Calculated properties

[ωB97M-V/SMD//B3LYP-D4] third transition state in the aqueous cleavage of the Ti-N bond of TiF3-NHTi(OH)3 (a cluster model of the oxidised surface of a nitride of Ti) by HF with H3O⁺, 3 further explicit waters, etchant at 1 mol/L, its parts already together, a path on which the metal first binds the new group; at this point: Ti-N breaks and H transfer: Ti–N(leaving group) Wiberg bond index = 0.09, IAO partial charge of the central Ti = 1.66 e, charge of the departing N atom in the intrinsic atomic orbital basis = -0.82 e
[ωB97M-V/SMD//B3LYP-D4] first transition state in the aqueous cleavage of the Ti-N bond of TiF3-NH2 (a cluster model of the oxidised surface of a nitride of Ti) by HO2⁻ (keeping its O-O bond), 3 further explicit waters, etchant at 1 mol/L, a path on which the metal first binds the new group; at this point: Ti-O forms: Ti–N(leaving group) Wiberg bond index = 0.34, IAO partial charge of the central Ti = 1.50 e, charge of the departing N atom in the intrinsic atomic orbital basis = -0.79 e, Wiberg index for the partially formed Ti-O bond = 0.08